Simulation summary

r²SCAN+rVV10 predicts that the reaction BuSH → SBu* + H* (by S-H scission, with the H going to the surface's N; BuSH = butanethiol) on pristine cubic TaN(100), distorted (in-plane cell area 1.54 nm²) (remark: a structure isn't fully relaxed; the ideal slab's distortion is peculiar to this cell) has a H–N separation at the saddle point for the bond that forms of 1.49 Å, a dTS(S–H) of the bond cleaved in the reaction of 1.54 Å and a lower bound on the saddle-point imaginary frequency of 872 cm-1.
r²SCAN+rVV10 predicts that the reaction EtI → C2H4I* + H* (by C-H scission, with the H going to the surface's N; EtI = iodoethane) on bare TiN(100) surface (in-plane cell area 1.16 nm²) has a H–N separation at the saddle point for the bond that forms of 1.23 Å, a dTS(C–H) of the bond cleaved in the reaction of 1.49 Å and a lower bound on the saddle-point imaginary frequency of 1103 cm-1.